formula	symmetry	system	method	remark	result
TaSi2	P6222, No. 180	Fe substituting for Si (FeSi)	DFT-r2SCAN	-	QTAIM atomic charge q(Fe) 0.04 e; Fe site moment, m(Fe) 2.71 μB; relaxation volume ΔV_rel 1.9 Å^3; nearest Fe–Si separation 2.54 Å; nearest Fe–Ta separation 2.63 Å
Zn7MgSe8	F-43m, No. 216	Ti substituting for Zn (TiZn), alloy with ordered site occupancy, 4b crystallographic site with 4 adjacent selenium atoms, 2.47 Å away on average	DFT-HSE06	less sure for a partly filled d or f shell; the host's gap may be too narrow; this method missed its lab check	transition level ε(2+/1+) measured from the VBM 0.35 eV; transition level ε(2+/1+) measured down from the CBM 2.15 eV; transition level ε(1+/0) measured from the VBM 1.42 eV; transition level ε(1+/0) measured down from the CBM 1.08 eV
gaseous TiCl3(NMe2)	-	name: trichloro(dimethylamido)titanium	r2SCAN-D4//ωB97X-D3(BJ)	not checked against measurements; the ion is at best metastable	adiabatic ionization energy 8.49 eV
water-solvated [Co(C5H7NO4)(H2O)3] complex	-	octahedral, quartet, ligand bound by 1 amine N and 2 carboxyl O; ligand, in any protonation state: L-glutamate	B3LYP-D4/C-PCM with no outer waters	-	highest harmonic frequency 3833 cm^-1